GGA-PBEsol predicts that SnTeSe [No. 31] has a volume of 30.0 A^3/atom.